Computed values

At the GGA-PBEsol level, neutral cobalt on the iridium site in TaIrCoAl (space group R3m) (32-site supercell, all Δμ = 0 relative to the elemental phases) shows a formation energy of 0.7 eV. At the GGA-PBEsol level, a neutral hydrogen interstitial in Mn2RhSe4 (space group P1) (35-site supercell, all Δμ = 0 relative to the elemental phases) shows a formation energy of 0.8 eV. At the HSE06 hybrid DFT level, a neutral missing cadmium atom in Cs2CdS2 (space group Ibam) (50-site supercell, all Δμ = 0 relative to the elemental phases) (remark: doubtful: it includes the strain energy of another functional's geometry) shows a formation energy of 4.3 eV. At the PET-MAD-S 1.6+D3(BJ) (machine-learned potential) level, a neutral missing sulfur atom (site 2 of 2) in ordered PtS0.8Se1.2 (space group P-3m1) (45-site supercell, all Δμ = 0 relative to the elemental phases) shows a formation energy of 2.3 eV. At the r2SCAN meta-GGA level, a neutral missing titanium atom (site 2 of 4) in Ti9ZnIn2 (space group P4/mmm) (24-site supercell, all Δμ = 0 relative to the elemental phases) shows a formation energy of 1.9 eV. According to HSE06 hybrid DFT, a neutral missing niobium atom (next to 13 Nb and 1 Rh) in Nb8Rh (space group I4/mmm) (27-atom cell, Rh-rich growth conditions) (remark: doubtful: it includes the strain energy of another functional's geometry) has a formation energy of 3.1 eV. At the r2SCAN+SOC level, a neutral Al vacancy in Hf2Ti3Al2C3 (space group R-3m) (40-atom cell, from the pure elements) (remark: doubtful: it includes the strain energy of another functional's geometry) shows a formation energy of 3.0 eV. At the r2SCAN meta-GGA level, neutral nickel on the gallium site in MnRuNiGa (space group F-43m) (32-site supercell, all Δμ = 0 relative to the elemental phases) shows a formation energy of 1.8 eV.